Computed values

## IrTiO₃ [R3c]
r2SCAN meta-GGA results
calculated band gap: 0.00 eV